Task: estimate the PBEsol result for lanthanum aluminum gallium oxide (LaAlGa2O6) (R-3, no. 148).
Answer: electron effective mass m* 0.41 m_e

Q: What does HSE06 give for NbZn2Al intermetallic (P4/mmm, no. 123) (remark: without LO-TO splitting)?
A: The highest-frequency Γ mode without LO–TO splitting is 326 cm^-1.

Task: estimate the PBEsol+SOC result for MnGa intermetallic (Cmcm, no. 63) ([100], [010] shear strain component = +1.2%).
Answer: total magnetic moment per atom 1.41 μ_B/atom

Q: What does r2SCAN give for Cl (Cmce, no. 64) (pressure: 4 GPa)?
A: The calculated bandgap energy is 2.87 eV.

Q: What does MACE-MPA-0 (machine-learned potential) give for Ga4InP2As3 (R3m, no. 160) (-1.2% biaxial strain parallel to (0001)) (remark: without LO-TO splitting)?
A: The highest-frequency Γ mode without LO–TO splitting is 356 cm^-1.

Task: estimate the PET-MAD-S 1.6 (machine-learned potential) result for Zn2Ge2P3Sb (C2, no. 5) (uniaxially strained by -1.2% along [010]).
Answer: mean atomic volume 21.7 A^3/atom

Q: What does HSE06 give for CaSO4 (Pmn21, no. 31)?
A: The calculated bandgap energy is 7.93 eV.

Q: What does r2SCAN give for infinite-layer CuCaO2 (uniaxially strained by +2% along [100])?
A: The calculated bandgap energy is 0.00 eV.
Experimentally, unstrained CuCaO2 (P4/mmm) has a band gap of 1.5 eV.

Q: What does HSE06 give for GeHf2SiSb2 (P-4m2, no. 115)?
A: The enthalpy of formation is -0.56 eV/atom.

Task: estimate the PBEsol result for Sr2Rh3Zn intermetallic (R-3m, no. 166).
Answer: DOS within ~0.2 eV of E_F 0.949 states/eV per atom, G_Hill 38.23 GPa, aggregate Young's modulus Y (VRH) 102.2 GPa, elastic modulus C11 164.6 GPa, elastic modulus C12 89.98 GPa and elastic modulus C13 63.77 GPa

Q: What does vdW-DF3-opt2 give for SnPb2STe2 (P3m1, no. 156) (+1.6% biaxial strain parallel to (0001), zero out-of-plane strain)?
A: The ΔE vs. the undeformed cell is 4.598 meV/atom and the average in-plane stress (tensile positive) is 1.508 GPa.

Q: What does r²SCAN+D3(BJ)-ATM give for cesium potassium thallium fluoride (CsK2TlF4) (Cm, no. 8)?
A: The mean atomic volume is 21.9 A^3/atom.